{"formula": "wurtzite InSb", "case": "+3% biaxial strain in the (11-20) plane", "xc": "LDA", "strain energy E_s [meV per atom]": 16.13, "average in-plane stress (tensile positive) [GPa]": 2.521}
{"formula": "high-temperature clinoenstatite (MgSiO3)", "case": "+1.5% biaxial strain in the (001) plane", "xc": "rigid-ion Morse (force field)", "strain energy E_s [meV per atom]": 2.133, "average in-plane stress (tensile positive) [GPa]": 1.956}
{"formula": "ordered W0.25Mo0.75SSe", "sg": "No. 8", "case": "+3% uniaxial strain along [001]", "xc": "MACE-MPA-0+D3(BJ) (machine-learned potential)", "strain energy E_s [meV per atom]": 7.184, "uniaxial tensile stress (negative in compression) [GPa]": 3.889}
{"formula": "Co2Pt3Si10", "sg": "No. 139", "case": "-1.2% biaxial strain in the (001) plane", "xc": "SevenNet-l3i5 (machine-learned potential)", "strain energy E_s [meV per atom]": 1.491, "average in-plane stress (tensile positive) [GPa]": -1.371}
{"formula": "Co2Ni2Cu", "sg": "No. 166", "case": "+1.5% biaxial strain in the (0001) plane", "xc": "EAM (force field)", "strain energy E_s [meV per atom]": 5.071, "average in-plane stress (tensile positive) [GPa]": 4.657}
{"formula": "2H-SnS2", "sg": "P-3m1", "case": "+0.75% shear strain between [11-20] and [0001]", "xc": "PBE+D3(BJ)", "strain energy E_s [meV per atom]": 0.046, "shearing stress (τ) [GPa]": 0.083}
{"formula": "ordered Sn0.125Si0.375Ge0.5", "sg": "No. 215", "case": "+2% biaxial strain in the (001) plane, other dimensions held", "xc": "MACE-MPA-0 (machine-learned potential)", "strain energy E_s [meV per atom]": 7.976, "average in-plane stress (tensile positive) [GPa]": 2.567}
{"formula": "PbS2", "sg": "No. 140", "case": "-0.5% biaxial strain in the (100) plane", "xc": "PBEsol", "strain energy E_s [meV per atom]": 0.229, "average in-plane stress (tensile positive) [GPa]": -0.299}
{"formula": "CoNi2Cu2", "sg": "No. 160", "case": "-1% biaxial strain in the (0001) plane", "xc": "MACE-MPA-0 (machine-learned potential)", "strain energy E_s [meV per atom]": 2.728, "average in-plane stress (tensile positive) [GPa]": -3.981}
{"formula": "ordered CuIn0.5Ga0.5Se2", "sg": "No. 82", "case": "+2% biaxial strain in the (001) plane", "xc": "PBE", "strain energy E_s [meV per atom]": 3.559, "average in-plane stress (tensile positive) [GPa]": 1.238}
{"formula": "ordered Ge0.5Si2.5N4", "sg": "No. 6", "case": "-1.2% uniaxial strain along [001]", "xc": "MACE-MPA-0 (machine-learned potential)", "strain energy E_s [meV per atom]": 1.545, "uniaxial tensile stress (negative in compression) [GPa]": -3.734}
{"formula": "TiMoCo", "sg": "Ima2", "case": "-1.2% biaxial strain in the (100) plane", "xc": "PET-OMat-S (machine-learned potential)", "strain energy E_s [meV per atom]": 4.109, "average in-plane stress (tensile positive) [GPa]": -3.886}